DFT results

Formula  Symmetry  Theory  Result
cubic strontium hafnium tantalum oxide (Sr₂HfTaO₆)  Fm-3m  r2SCAN  Vzz(Sr) 0.00 ×10²¹ V/m²; Vzz(Hf) 0.00 ×10²¹ V/m²; Vzz(Ta) 0.00 ×10²¹ V/m²; Vzz(O) -0.70 ×10²¹ V/m²; electric field gradient asymmetry η at the oxygen nucleus 0.00; absolute value of the nuclear quadrupole coupling constant of oxygen 0.433 MHz
monoclinic iridium vanadium sulfide (IrV₂S₄)  C2/m  r2SCAN  average partial charge on iridium by Bader partitioning 0.56 e; average partial charge on vanadium by Bader partitioning 1.41 e; average partial charge on sulfur by Bader partitioning -0.85 e
PdPt5Bi  P4/mmm  r2SCAN  minimum Pd–Pt interatomic distance 2.74 Å; Pt–Pt nearest-neighbor distance 2.74 Å; minimum Pt–Bi interatomic distance 2.83 Å
tetragonal Zr-Ru-Zn compound Zr₃Ru₂Zn  P4/mmm  r2SCAN  average interband ε₂ between 800 and 2500 nm 39
monoclinic ytterbium bismuth oxide (YbBiO₄)  P2/c  r2SCAN  average volume per atom 13 Å^3/atom
orthorhombic lutetium tantalum oxide (Lu₃TaO₇)  Pnma  r2SCAN  heat of formation -3.6 eV per atom
tetragonal silver niobium fluoride (AgNbF₆)  P4₂/mcm  r2SCAN  B/G 10.2; longitudinal sound velocity 3.21 km s⁻¹; transverse sound velocity 0.94 km s⁻¹; vm 1.08 km s⁻¹; θ_Debye 131 K; minimal lattice thermal conductivity (k_min) 0.47 W m-1 K-1
rhombohedral MnHf₄P₆O₂₄  R-3  r²SCAN+U  hull distance 0.0 meV atom⁻¹; mass per unit volume 4.52 g/cm³; formation enthalpy with spin-orbit coupling -3.037 eV per atom
tetragonal scandium iron platinum carbide (Sc₂FePtC)  P4/mmm  r2SCAN  maximum sphere-projected spin moment 1.90 μ_B
rhombohedral strontium rhodium ruthenium oxide (Sr₂RhRuO₆)  R-3  r2SCAN  CBM effective mass 0.39 m_e
Nb2CrSi6  C222  r2SCAN  magnetization M 0.0 μB/atom
tetragonal Cu₂U₂As₃O  P4/nmm  r2SCAN  minimum U–O interatomic distance 2.35 Å; minimum Cu–As interatomic distance 2.45 Å; As–As nearest-neighbor distance 2.77 Å; minimum U–As interatomic distance 2.97 Å
Sc2Hf5Zr5  C2/m  r2SCAN  Vzz(Sc) -0.47 ×10²¹ V/m²; electric field gradient asymmetry η at the scandium nucleus 0.07; absolute value of the nuclear quadrupole coupling constant of scandium 2.52 MHz; highest Sc NQR frequency 0.540 MHz
monoclinic Zr₄CS  C2/m  r2SCAN  mean Bader atomic volume of zirconium 19.4 Å^3; mean Bader atomic volume of carbon 15.2 Å^3; mean Bader atomic volume of sulfur 20.7 Å^3
trigonal zinc cobalt iridium oxide (ZnCoIrO₆)  P-31c  r²SCAN+U  plasma frequency 1.00 eV; rms Fermi velocity ⟨v_F²⟩^(1/2) 1.00 ×10⁵ m/s; ρλ 53.3 ×10⁻¹⁶ Ω m²; ωp,min 0.98 eV; largest principal plasma frequency 1.05 eV; product of resistivity and electron mean free path along the most favourable axis 44.2 ×10⁻¹⁶ Ω m²
orthorhombic tantalum rhodium boride (TaRhB)  Cmcm  r2SCAN  ε1 at 633 nm 4.1; absorptive part ε2 of the complex permittivity for 633 nm light 25
orthorhombic Sr-Cu-Ag compound Sr₂Cu₂Ag  Immm  r2SCAN  heat of formation -0.1 eV per atom
hexagonal Zr-Pd-Au-Al compound Zr₃PdAu₂Al₃  P-62m  r2SCAN  absolute value of the nuclear quadrupole coupling constant of palladium 67.7 MHz; highest Pd NQR frequency 20.3 MHz; Vzz(Al) 0.80 ×10²¹ V/m²; electric field gradient asymmetry η at the aluminum nucleus 0.31; absolute value of the nuclear quadrupole coupling constant of aluminum 2.84 MHz; highest Al NQR frequency 0.836 MHz
trigonal PaS₂O₈Cl  P-3m1  r2SCAN  mean Bader atomic volume of protactinium 15.7 Å^3; mean Bader atomic volume of sulfur 3.5 Å^3; mean Bader atomic volume of chlorine 25.6 Å^3; mean Bader atomic volume of oxygen 15.7 Å^3
FeScF6  R-3  r²SCAN+U  11 component of the elastic stiffness tensor in Voigt notation 50.6 GPa; 12 component of the elastic stiffness tensor in Voigt notation -27.7 GPa; 13 component of the elastic stiffness tensor in Voigt notation 15.9 GPa; 33 component of the elastic stiffness tensor in Voigt notation 82.0 GPa; 44 component of the elastic stiffness tensor in Voigt notation 44.1 GPa; 14 component of the elastic stiffness tensor in Voigt notation -22.2 GPa
monoclinic PbLi₄GeO₆  C2  r2SCAN  CBM effective mass 0.57 m_e
Co2(OH)3Cl  C2/m  r²SCAN+U  mh* along b 1.4 m_e; effective mass of holes at 4° to the a-axis 3.0 m_e; hole eff. mass (4° from ab-plane normal) 3.8 m_e
orthorhombic barium tin sulfide (Ba₃SnS₄)  Pmm2  r²SCAN+rVV10  effective electron mass in the c direction 0.29 m_e; electron effective mass along a 0.60 m_e
monoclinic NaSnO₅As  C2/c  r2SCAN  hole effective mass at 6 degrees from the crystallographic c direction 2.4 m_e; effective mass of holes at 6° to the bc-plane normal 8.0 m_e; mh* along b 19 m_e